DFT results

## As1 In1 Mo6 (Pm3̄)
LDA results
density of states within about 0.4 eV of the Fermi level: 0.517 states/eV per atom

## moncheite (PtTe₂), bromine on the tellurium site, substitution level 1/18
r2SCAN+rVV10 results
density of states within about 0.4 eV of the Fermi level: 0.363 states/eV per atom

## Al1 Li1 Sr1 (P6₃/mmc)
LAK results
remark: doubtful
density of states within about 0.4 eV of the Fermi level: 0.633 states/eV per atom

## geversite (PtSb₂), neutral antimony vacancy, 24 atoms/cell
PBEsol results
density of states within about 0.4 eV of the Fermi level: 0.313 states/eV per atom

## Al8 Co1 Cu2 Ru1 (I4/mmm)
PBEsol results
density of states within about 0.4 eV of the Fermi level: 0.423 states/eV per atom

## WRe (Cmmm), Mn substituting for W, 25% Mn
r²SCAN results
density of states within about 0.4 eV of the Fermi level: 0.669 states/eV per atom
spin polarisation near the Fermi level: 10.14 %
net spin moment of the cell: 3.06 μB
largest spin moment on one atom: 3.188 μB

## ordered Sn₀.₂₅Si₀.₇₅ (P6̄m2), neutral silicon vacancy (next to 1 Si and 3 Sn), 32 atoms/cell
LDA results
density of states within about 0.4 eV of the Fermi level: 0.190 states/eV per atom

## W2C (Pbcn), neutral W interstitial, 24-atom cell
PBEsol results
density of states within about 0.4 eV of the Fermi level: 0.451 states/eV per atom

## spinel LiTi₂O₄ (Fd3̄m)
AM05 results
density of states within about 0.4 eV of the Fermi level: 0.335 states/eV per atom

## epsilon-HfH₂ (I4/mmm), tin on the hafnium site, substitution level 1/16
r2SCAN+rVV10 results
density of states within about 0.4 eV of the Fermi level: 0.227 states/eV per atom

## Li2 Sn5 (P4/mbm), gallium on the lithium site, substitution level 1/8
PBE results
remark: doubtful
density of states within about 0.4 eV of the Fermi level: 0.381 states/eV per atom

## CoIr3 (Pm-3m)
PBEsol results
density of states within about 0.4 eV of the Fermi level: 1.375 states/eV per atom
energy of mixing from Ir and Co in the Fm-3m structure: 37.96 meV/atom